When RbHS (rubidium hydrogen sulfide) [Cmcm, orthorhombic] (+2% isotropic strain within the (001) plane) is calculated with RS-DDH, the calculated band gap is 5.70 eV.

When BeCdGe2P4 [I-4] is calculated with PBE0, the calculated band gap is 2.42 eV.

When Ni2FeMgC [P4/mmm, tetragonal] (uniaxially strained by -0.5% along [100]) is calculated with GGA-PBEsol, the calculated band gap is 0.00 eV.

When PbSr4Te5 [I4/m, tetragonal] is calculated with rev-vdW-DF2, the calculated band gap is 1.76 eV.

When ordered KCl0.2I0.8 [Immm, orthorhombic] is calculated with revTPSS, the calculated band gap is 4.25 eV.

When AuSrSi [I-4m2, tetragonal] is calculated with rev-vdW-DF2, the calculated band gap is 0.00 eV.

When PbS2 [P63mc] is calculated with HSE06+D3(BJ), the calculated band gap is 0.77 eV.

We ran HSE on RuRb2O2Cl4 [I4/mmm, tetragonal] (constrained to the Cs2RuO2Cl4 lattice) and found that its calculated band gap is 3.09 eV.

When ordered In0.25Al0.75P0.5Sb0.5 [P3m1, trigonal] is calculated with HISS, the calculated band gap is 1.31 eV.

We ran HSE on ordered Sn0.1Si0.9 [I-4, tetragonal] and found that its calculated band gap is 1.14 eV.

When Mg3HgTe4 [P-43m] (-1.5% uniaxial strain along [001]) is calculated with HSE, the calculated band gap is 1.92 eV.

When Bi2SSe2 [Pnnm, orthorhombic] is calculated with HSE, the calculated band gap is 0.99 eV.